* Ruddlesden-Popper phase Ba$_4$Hf$_3$O$_{10}$, (001) film at +2% biaxial strain, space group Cmce, the ideal Ruddlesden-Popper cell's axes a ≤ b, single domain at 0 K and fixed strain: DFT (PBEsol) (remark: not checked against measurements; functionals give different space groups) mean static permittivity 57.6, static permittivity normal to the film 23.2, static permittivity along a 74.8, static permittivity along b 74.8, static permittivity along c 23.2
* HfO$_2$ with the monoclinic P21/c structure and dual cation substitution by La (6.25%) and P (6.25%), no applied stress, one SQS realization with cell contents Hf$_{28}$La$_2$P$_2$O$_{64}$: hybrid DFT (HSE06) mean static permittivity (at fixed strain) 17.6, lowest principal static permittivity (at fixed strain) 15.3, middle principal static permittivity (at fixed strain) 17.6, highest principal static permittivity (at fixed strain) 20.0
* rutile TiO$_2$ with 2 Ti replaced by In and 1 by W in a supercell of 16 formula units, lowest-energy ordering found, stress-free lattice, symmetry P1, ideal rutile axes chosen so that a ≤ b, single domain, mechanically clamped response at 0 K: r²SCAN+rVV10 with PBEsol's Born charges and ε∞ (remark: this method missed its lab check; the rutile cell can't hold a distortion that may lower it; undoped rutile TiO2 comes out much too soft) mean static permittivity 133, static permittivity along a 94.7, static permittivity along b 97.5, static permittivity along c 207
* anatase-phase TiO$_2$ in which 1 In and 1 V replace Ti atoms in a cell of 16 formula units, stress-free P1 cell, most stable atomic arrangement found, axes from the ideal anatase lattice (a ≤ b), evaluated for a single domain at 0 K with strain clamped: DFT (PBEsol) (remark: the same calculation in r2SCAN+rVV10 missed its lab check; a very soft mode makes the permittivity uncertain along one axis; the cell is polar, so this may be a frozen ferroelectric's response) mean static permittivity 83.8, static permittivity along a 170, static permittivity along b 51.1, static permittivity along c 30.5
* polar orthorhombic (Pca21) Hf0.75Zr0.25O2 with Ti on 3.12% of the cation sites, stress-free, one quasi-random Hf23Zr8TiO64 cell: r²SCAN+rVV10 mean static permittivity (at fixed strain) 23.0, static permittivity along the long axis a (at fixed strain) 20.3, static permittivity along b (at fixed strain) 25.1, static permittivity along the polar axis c (at fixed strain) 23.7
* anatase TiO2 with 1 B for Ti and 1 interstitial H in 16 formula units, lowest arrangement found, stress-free, space group P1, the ideal anatase cell's axes a ≤ b, single domain at 0 K and fixed strain: DFT (PBEsol) (remark: the same calculation in r2SCAN+rVV10 missed its lab check) mean static permittivity 46.7, static permittivity along a 58.3, static permittivity along b 55.2, static permittivity along c 26.6
* (Bi, F) co-doped rutile TiO$_2$ with 1 Bi replacing Ti and 1 F replacing O in 16 formula units, minimum-energy configuration among those tried, full stress relaxation, space group 42, ideal-rutile a ≤ b, no domain walls, at 0 K, fixed strain: r²SCAN+rVV10 with PBEsol's Born charges and ε∞ (remark: this method missed its lab check; the rutile cell can't hold a distortion that may lower it; a very soft mode makes the permittivity uncertain along one axis; functionals disagree on whether it's polar; the cell is polar, so this may be a frozen ferroelectric's response; undoped rutile TiO2 comes out much too soft) mean static permittivity 312, static permittivity along a 258, static permittivity along b 258, static permittivity along c 421
* anatase TiO$_2$ supercell of 16 formula units with 1 In and 1 Sb substituting for Ti, lowest-energy ordering found, zero-stress cell, space group Pm, a and b of the ideal anatase cell chosen so that a ≤ b, single domain at 0 K under fixed strain: DFT-LDA (remark: the same calculation in r2SCAN+rVV10 missed its lab check; a very soft mode makes the permittivity uncertain along one axis; functionals disagree on whether it's polar; the cell is polar, so this may be a frozen ferroelectric's response) mean static permittivity 68.3, static permittivity along a 131, static permittivity along b 49.5, static permittivity along c 23.8
* anatase TiO2 with 2 Al for Ti and 1 O vacancy in 32 formula units, lowest arrangement found, stress-free, space group C2/m, the ideal anatase cell's axes a ≤ b, single domain at 0 K and fixed strain: r²SCAN+rVV10 with PBEsol's Born charges and ε∞ (remark: this method missed its lab check) mean static permittivity 41.1, static permittivity along a 45.2, static permittivity along b 52.6, static permittivity along c 25.4
* tetragonal (P42/nmc) ZrO$_2$ co-doped with 6.25 at.% Ba and 12.5 at.% Ta (cation basis), no applied stress, one SQS realization with cell contents Zr$_{26}$Ta$_4$Ba$_2$O$_{64}$: DFT (r2SCAN) (remark: the same calculation in r2SCAN+rVV10 missed its lab check; the tetragonal cell is distorted, and is tetragonal only on average) mean static permittivity (at fixed strain) 32.5, lowest principal static permittivity (at fixed strain) 30.3, middle principal static permittivity (at fixed strain) 32.4, highest principal static permittivity (at fixed strain) 34.9
* ZrO$_2$ with the monoclinic P21/c structure and dual cation substitution by Ca (6.25%) and Ta (12.5%), no applied stress, one SQS realization with cell contents Zr$_{26}$Ta$_4$Ca$_2$O$_{64}$: DFT (PBEsol) mean static permittivity (at fixed strain) 21.2, lowest principal static permittivity (at fixed strain) 17.2, middle principal static permittivity (at fixed strain) 22.1, highest principal static permittivity (at fixed strain) 24.4
* tetragonal P42/nmc ZrO$_2$ co-doped with La on 6.25% of cation sites and Cl on 3.12% of anion sites, no applied stress, one SQS realization with cell contents Zr$_{30}$La$_2$O$_{62}$Cl$_2$: DFT (PBEsol) (remark: the same calculation in r2SCAN+rVV10 missed its lab check; the tetragonal cell is distorted, and is tetragonal only on average) mean static permittivity (at fixed strain) 34.1, lowest principal static permittivity (at fixed strain) 25.3, middle principal static permittivity (at fixed strain) 33.0, highest principal static permittivity (at fixed strain) 44.0
* monoclinic (P21/c) Hf0.5Zr0.5O2 with La on 9.38% of the cation sites and V on 9.38% of the cation sites, stress-free, one quasi-random Hf13Zr13La3V3O64 cell: r²SCAN+rVV10 mean static permittivity (at fixed strain) 24.4, lowest principal static permittivity (at fixed strain) 19.4, middle principal static permittivity (at fixed strain) 25.7, highest principal static permittivity (at fixed strain) 28.2
* tetragonal (P42/nmc) phase of HfO$_2$ doped with Lu on 6.25% of cation sites, with 1.56% of the O sites vacant for charge compensation, epitaxially strained to the (111) plane of the polar phase at 0% biaxial strain, in its own lowest-energy orientation, single Hf$_{30}$Lu$_2$O$_{63}$ SQS: DFT (r2SCAN) (remark: the same calculation in r2SCAN+rVV10 missed its lab check; the tetragonal cell is distorted, and is tetragonal only on average) mean static permittivity (at fixed strain) 43.2, static permittivity normal to the film (at fixed strain, with its fourfold axis at about 55° to the film's normal) 39.8, lowest principal static permittivity (at fixed strain) 19.2, middle principal static permittivity (at fixed strain) 45.4, highest principal static permittivity (at fixed strain) 65.1
* perovskite SrZrO3 with 1 Mg for Zr and 2 Nb for Zr in 8 formula units, lowest arrangement found, stress-free, space group P-1, pseudocubic axes a ≤ b ≤ c, single domain at 0 K and fixed strain: r²SCAN+rVV10 with PBEsol's Born charges and ε∞ (remark: this method missed its lab check) mean static permittivity 43.8, static permittivity along a 45.8, static permittivity along b 45.0, static permittivity along c 40.5
* Sr$_5$Ti$_4$O$_{13}$ in the Ruddlesden-Popper structure with 2 substitutional Ba on the Sr sublattice per 2-formula-unit cell, lowest arrangement found, stress-free, space group Aea2, the ideal Ruddlesden-Popper cell's axes a ≤ b, single domain at 0 K and fixed strain: DFT-LDA (remark: the same calculation in r2SCAN+rVV10 missed its lab check; a very soft mode makes the permittivity uncertain along one axis; functionals disagree on whether it's polar; the cell is polar, so this may be a frozen ferroelectric's response) mean static permittivity 600, static permittivity along a 880, static permittivity along b 880, static permittivity along c 47.9